First-principles data

According to r²SCAN+U, As2Mg5O10 in P-1, No. 2 (no spin) has a shear modulus μ of 44.4 GPa and a tensile modulus of 110 GPa.
According to r²SCAN+rVV10, CaPd6Sn4 in P-6m2 has a shear modulus μ of 23 GPa and a tensile modulus of 65 GPa.
According to DFT-r2SCAN, HfCo3Al2 in P-3m1 has a shear modulus μ of 105 GPa and a tensile modulus of 259 GPa.
At the r²SCAN+rVV10 level, LaBi2O4I in P4/mmm shows a shear modulus μ of 39 GPa and a tensile modulus of 98 GPa.
At the DFT-r2SCAN level, Dy2N3Zr in P-3m1, No. 164 shows a shear modulus μ of 150 GPa and a tensile modulus of 362 GPa.
According to r²SCAN+rVV10, Sb8Se3 in R-3m has a shear modulus μ of 24 GPa and a tensile modulus of 59 GPa.
According to DFT-r2SCAN, NiTiZn3 in Pm-3m, No. 221 has a shear modulus μ of 68 GPa and a tensile modulus of 175 GPa.
According to DFT-r2SCAN, AuInSe2 in Cc, No. 9 has a shear modulus μ of 9 GPa and a tensile modulus of 24 GPa.
At the DFT-r2SCAN level, GeLa2S in I4_1/amd, No. 141 shows a shear modulus μ of 41 GPa and a tensile modulus of 101 GPa.
At the DFT-r2SCAN level, AsCu3Mg2O6 in R-3c, No. 167 shows a shear modulus μ of 65 GPa and a tensile modulus of 169 GPa.
According to DFT-r2SCAN, LaOSe2Ti in C2/m, No. 12 has a shear modulus μ of 48 GPa and a tensile modulus of 123 GPa.
At the r²SCAN+U level, HfO6V2 in Pmn2_1, No. 31 shows a shear modulus μ of 100 GPa and a tensile modulus of 261 GPa.